DFT results

We ran DFT-r2SCAN on Co4Ni8Ga in C2/m and found that its formation energy is -0.06 eV/atom.
We ran r²SCAN+rVV10 on Bi12Ir15Sb5S16 in R3 and found that its G-modulus is 76 GPa and its Young's modulus of elasticity is 192 GPa.
We ran a symmetry test for piezoelectricity on Ba3Zn7O10 in Pmmm and found that its maximum energy harvesting figure of merit e31,f²/ε is 0.0 GPa, its hydrostatic piezoelectric strain constant is 0.0 pC/N, its largest shear component of the piezoelectric tensor d_ij is 0.0 pC/N and its max. thickness-shear k² is 0.0 %.
When B3AsSe2 in R3m (scheme: MBD, parts: layers) is calculated with HSE06+TS (on r²SCAN+rVV10's structures, with its gain from restacking), the HSE06+TS exfoliation energy is 25.5 meV Å⁻².
When zinc-blende MnSe in F-43m is calculated with r²SCAN with the gap of HSE06, with independent particles, the thin-film extinction coefficient (k) at λ = 193 nm is 1.02 and the film refractive index at 193 nm is 2.04.
When BaZnMoF7 in P21/c is calculated with r²SCAN+U, the bulk modulus is 59 GPa.
When Sc5Se6 in C2/m is calculated with DFT-r2SCAN, the polarization contrast in reflectance at 633 nm is 1 points, the ⟨ε_2^inter⟩ (λ = 800–2500 nm) is 8.7, the ⟨σ_abs⟩/V over the 700–1350 nm band for a small sphere in H₂O is 26.2 μm² per μm³ and the ⟨σ_abs⟩/V over the 400–700 nm band for a small sphere in H₂O is 7.6 μm² per μm³.
We ran DFT-HSE06 on Na2CuSbSe4 in I-42m and found that its volume is 28.6 A^3/atom.
When Mg7Sn2Sb2 in Fd-3m is calculated with r²SCAN+rVV10, the mass density is 3.63 g/cm^3, the E_hull (compound itself excluded from the hull) is 43 meV per atom and the E_coh per atom is 2.62 eV/atom.
When Cs2RbBiTe3(100) surface in P2_13 is calculated with r²SCAN+rVV10, the surface energy σ is 0.22 J/m^2.
When Li6Ag3Sn(105) surface in P4/mmm is calculated with DFT-r2SCAN, the vacuum work function is 3.33 eV.
When ordered AlSb0.5As0.5 in P-4m2 is calculated with DFT-HSE06, the computed E_g (direct) is 1.33 eV.